First-principles data

1. rhombohedral ordered Ga0.5Al0.125In0.375As (R3m): LDA (remark: without LO-TO splitting) highest Γ-point phonon frequency 350 cm⁻¹
2. SnGe (P63/mmc): PET-MAD-S 1.6 (machine-learned potential) (remark: doubtful: it relaxed to a cell whose proportions differ from the given one's by over 8%) cell volume per atom 24.5 Å^3/atom